{"compound": "Y2CoPtO6", "space_group": "P21/c", "method": "r²SCAN+U", "elastic constant (C11) [GPa]": 248, "elastic constant (C12) [GPa]": 161, "elastic constant (C13) [GPa]": 125, "elastic constant (C22) [GPa]": 319, "elastic constant (C23) [GPa]": 165, "elastic constant (C33) [GPa]": 238}
{"compound": "Zr3Ni8Al", "space_group": "R3m", "method": "r2SCAN", "volume [Å³/atom]": 13.3}
{"compound": "antiperovskite Mn3RhN", "space_group": "Pm-3m", "method": "r2SCAN", "unscreened plasma energy of free electrons [eV]": 3.38, "lowest plasmon [eV]": 18.39, "sunlight absorbed by an opaque piece [%]": 43, "daylight through a 10 nm film [%]": 24, "mean interband ε2 from 800 to 2500 nm": 35}
{"compound": "Cs3 H3 O8 P2", "space_group": "No. 8", "method": "r2SCAN", "electron effective mass [m_e]": 0.46}
{"compound": "Cs1 Fe1 Lu1 S3", "space_group": "No. 63", "method": "r²SCAN+rVV10", "electrons per atom (filled shells, Cs 5p)": 6.0, "band centre from the valence band top (filled shells, Cs 5p) [eV]": -9.05, "electrons per atom (filled shells, Lu 5d)": 2.0, "electrons per atom (filled shells, Lu 4f)": 14, "band centre from the valence band top (filled shells, Lu 4f) [eV]": -4.97, "electrons per atom (filled shells, Fe 3d)": 6.4}
{"compound": "Al1 Mo2", "space_group": "No. 164", "method": "r2SCAN", "colour CIELAB (L*)": 79, "colour CIELAB (a*)": -3, "colour CIELAB (b*)": -5, "colour CIELAB (C*)": 6}
{"compound": "Ca5 Mg6 Sc1", "space_group": "No. 71", "method": "r2SCAN", "interband ε2 (3 eV)": 6.5, "interband ε2 (5 eV)": 2.4}
{"compound": "Nb1 Ru4 Ti3", "space_group": "No. 47", "method": "r2SCAN", "resistivity times mean free path along worst axis [×10⁻¹⁶ Ω m²]": 21.0}
{"compound": "Ag1 Br6 Na1 Sn1", "space_group": "No. 149", "method": "r²SCAN+rVV10", "calculated band gap [eV]": 0.95}
{"compound": "triniobium octabromide", "space_group": "No. 164", "method": "r²SCAN+rVV10 shifted to the HSE06 gap", "calculated onset above band gap [eV]": 0.10, "onset of direct absorption at 10 per μm [eV]": 1.50, "direct absorption at 589 nm [per μm]": 5.0, "efficiency of an ideal solar cell 0.5 μm thick by direct absorption [%]": 25.6}
{"compound": "scheelite-type praseodymium(III) arsenate", "method": "r²SCAN shifted to the HSE06 gap", "refractive index at long wavelengths": 1.87, "electronic permittivity": 3.50, "refractive index at 589 nm": 1.89, "birefringence at long wavelengths": 0.017, "birefringence at 589 nm": 0.018, "Abbe number": 53}
{"compound": "Cs2 Cu2 Hf1 S4", "space_group": "No. 12", "method": "r2SCAN", "electron density of states mass [m_e]": 0.79, "effective density of conduction states at 300 K [per cm³]": 1.8e+19, "distance to the next conduction band [eV]": 1.37, "hole mass [m_e]": 0.94, "hole density of states mass [m_e]": 2.4, "effective density of valence states at 300 K [per cm³]": 9.2e+19}
{"compound": "Cs2KAg2Br7", "space_group": "I4/mmm", "method": "r²SCAN+rVV10", "formation energy [eV/atom]": -1.22}
{"compound": "C8H5BF3IO4", "space_group": "No. 2", "method": "r²SCAN+rVV10", "calculated least direct gap [eV]": 3.50, "calculated band gap with spin-orbit coupling [eV]": 3.49}
{"compound": "F7 Ni1 Rb3", "space_group": "No. 127", "method": "r²SCAN+U", "formation energy [eV/atom]": -2.50}
{"compound": "In3 Pd2 Sr2", "space_group": "No. 12", "method": "r2SCAN", "states at the Fermi level per eV per atom of its element (Sr 4d)": 0.40, "states at the Fermi level per eV per atom of its element (Pd 4d)": 0.19, "states at the Fermi level per eV per atom of its element (In 5s)": 0.046, "states at the Fermi level per eV per atom of its element (In 5p)": 0.52}